Simulation summary

Calculations on an O vacancy holding one H in amorphous Ga-Sn oxide (Ga:Sn = 1:1) (averaged over sites) with DFT-r2SCAN (remark: a learned potential made the glass; not checked against measurements; leaves out levels buried in the valence band, so may be too shallow; some of its traps are shallow in r2SCAN, and may ionise in a larger cell) yield a filled Kohn-Sham defect level relative to the conduction band minimum (charge -1) of -0.26 eV.
With DFT-r2SCAN, we obtain for interstitially incorporated Au in amorphous Ni$_{55}$W$_{45}$ (starting positions at the largest voids, after relaxation, mean over sites) (remark: not checked against measurements; a learned potential made the glass; other atoms move most in some hops) a solution energy at the easiest hop's saddle (against bulk Au) of 3.00 eV.
With DD-PBE0 on HSE06 geometries, we obtain for B on C's site next to a vacancy of C in 3C-SiC (F-43m) (3C polytype, charge 0, spin 1/2, about Cs symmetry, nucleus: Si with 3 C at 1.86 to 1.91 Å, 3.19 Å from the atom with the most spin, mean of 2 alike) a net spin on the atom (in its Voronoi cell) of 0.145 electrons.
With rev-vdW-DF2, we obtain for CH$_{3}$CH$_{2}$OH* → CH$_{3}$CH$_{2}$O* + H* on Mo(110) precovered with 10.7 CO/nm² (1.12 nm² surface supercell) (remark: this method missed its lab check on clean surfaces' barriers; any barrier to entering the layer is left out) an energy of the transition state relative to the gas-phase reactant of -0.02 eV.
Calculations on a suspended (110)-oriented film, 1.14 nm in thickness, of Cu (#225) (9 layers of atoms, upper face decorated with ordered chlorine adatoms at an areal density of 5.5 nm⁻²) with DFT-r2SCAN yield a height of Cl above the film's highest atom of 1.82 Å and a shortest distance from adsorbed Cl to Cu of 2.22 Å.
Calculations on Ni(CH$_{2}$CHCH$_{2}$)$_{2}$* dissociation to Ni(CH$_{2}$CHCH$_{2}$)(CH$_{2}$CHCH)* and H* on the Al/Ni-terminated NiAl(110) surface at a preadsorbed CH$_{2}$CHCH$_{2}$ coverage of 2.1 nm⁻² (0.94 nm² surface supercell) with harmonic transition-state theory on r2SCAN+rVV10//rev-vdW-DF2 (remark: the same calculation in rev-vdW-DF2 missed its lab check on clean surfaces' barriers; any barrier to entering the layer is left out; may be too fast, as any rise to the separated fragments isn't counted) yield a log10 of the reaction probability per collision from the gas (300 °C, if the layer doesn't block it) of -2.2.
With one-shot HSE06 on r2SCAN+rVV10 orbitals and geometries, we obtain for a substrate-free ZrO$_{2}$ film with a thickness of 6 cation layers, cut parallel to the (001) plane of the polar Pca21 crystal (polar c axis, 1×2 supercell, 2 OH⁻ adsorbed on the positive surface and as many H⁺ on the negative, 1 Zn substituting for Zr and 1 O vacancy, all per 53 Å² cell, dopants in the central layers) (remark: not checked against measurements; the doped film is only metastable; includes a rearrangement of a face) a solution energy (taking up wurtzite ZnO and giving off monoclinic ZrO2) of 0.591 eV per Zn.
With HSE06 ΔSCF on r2SCAN+rVV10 geometries, we obtain for a surface Zn atom (bonded to 2 O, and to Cl of the adsorbate; 0.1 Å above the adsorbate-free surface's top heavy atom) beside the adsorbed product of the step TiCl3* → TiCl2* + Cl* (earlier: TiCl4 dissociates at its bond to Cl) on bare wurtzite ZnO(10-10) (coverage 0.75 per nm²) (remark: its lab check passed, but had no case like this; its calibration, in a metal, may not carry over; the product may have lower forms) a core-level Zn 2p3/2 binding energy (from the vacuum level of the adsorbate-free surface, calibrated to one measured line) of 1027.75 eV.
Calculations on scandium replacing molybdenum ($\mathrm{Sc_{Mo}}$) in 2H-MoSe$_{2}$ with DD-RSH-CAM yield a distance from the Sc atom to its nearest neighbour, Se (charge 0) of 2.60 Å, a displacement of the Sc atom from the lattice site (charge 0) of 0.01 Å, a distance from the Sc atom to its nearest neighbour, Se (charge -1) of 2.59 Å, a displacement of the Sc atom from the lattice site (charge -1) of 0.01 Å, a distance from the Sc atom to its nearest neighbour, Se (charge -2) of 2.60 Å and a displacement of the Sc atom from the lattice site (charge -2) of 0.03 Å.
Calculations on the first transition state in the aqueous cleavage of the Si-H bond of Si(CH3)3-H (a cluster model of hydrogen-rich SiC or SiCO) by water (3 further explicit waters, in pure water, direct path with no adduct; at this point: Si-O forms and Si-H breaks) with B3LYP-D4/C-PCM yield a Si-H distance (bond to the leaving group) of 2.701 Å, a magnitude of the imaginary frequency of 286 cm-1, a Si-O distance (forming bond) of 1.815 Å and an angle between the forming bond and the bond to the leaving group of 175 degrees.
With RPBE//rev-vdW-DF2, we obtain for the reaction Rh(CH2CHCH2)* + O* → Rh* + CH2CH(CH2)O* on Rh(100) (remark: this method puts whole depositions too far uphill) a reaction energy (each species adsorbed separately) of 0.56 eV.
Calculations on S on N's site next to Si on B's site in BN (F-43m) (charge 0, atom: Si with 3 N at 1.64 to 1.74 Å, 1 B at 1.92 Å and 1 S at 2.12 Å, part of the defect) with HSE06 ΔSCF on r2SCAN geometries (remark: such values missed their lab check; the frozen core may make Si's shifts 10 to 20% too large) yield a core-level Si 2p binding-energy shift (relative to Si on B's site at charge +1) of -2.89 eV.
With rev-vdW-DF2, we obtain for the band of the rock of CH3 bonded to N (the 2nd highest in wavenumber of 3 such; 3 modes per cell) at the reacting site after the step O-H* + Hf(NMe2)4 → O-Hf(NMe2)3* + HNMe2 on MgO(111) hydroxylated to 13.1 bridging OH per nm² (0.9 nm² supercell) (remark: such values missed their lab check in r2SCAN+rVV10; the product may have lower forms) a harmonic wavenumber (intensity-weighted mean) of 1113 cm-1.
Calculations on the second transition state in the aqueous oxidation of the Si-Si bond of SiF2-Si on an edge of a ten-atom cage cut from silicon and capped with H, as on a (100) face (a cluster model of silicon) by peracetic acid with HF (3 further explicit waters, etchant at 1 mol/L, its parts already together, multistep oxidation; at this point: Si-O forms, Si-Si breaks, O-O breaks and 2 H transfers) with B3LYP-D4/C-PCM yield a Si-Si distance (bond to the leaving group) of 2.435 Å and a magnitude of the imaginary frequency of 401 cm-1.
Calculations on a Ga atom (bonded to 4 O; 2.52 Å from the defect) at an O vacancy (charge 0; the missing O was bonded to 2 Ga and 1 Zn; nearest metals Ga at 1.6 Å, Zn at 1.8 Å, Ga at 2.3 Å, Ga at 2.5 Å and Zn at 3.4 Å) in amorphous gallium-zinc oxide (2:1 Ga:Zn) with HSE06 on r2SCAN geometries (remark: such values missed their lab check; a learned potential made the glass) yield a quadrupole coupling C_Q of ⁷¹Ga of 14.4 MHz.
Calculations on a Ga atom (bonded to 3 O at 1.88 to 2.10 Å and 1 Zn at 2.46 Å; 1.4 Å from the defect's centre; 2.7 Å into the amorphous InGaZnO4 from the interface) at an O vacancy (charge 0; 3.9 Å into the amorphous InGaZnO4 from the interface) in a stack of amorphous Al$_{2}$O$_{3}$ on an amorphous InGaZnO$_{4}$ substrate with r2SCAN ΔSCF on HSE06 geometries (remark: atoms' shifts narrowly missed their lab check; one small model of the interface; includes a wider rearrangement of the stack) yield a core-level Ga 2p binding-energy shift (relative to the mean line inside the amorphous InGaZnO4 without the defect) of -1.09 eV.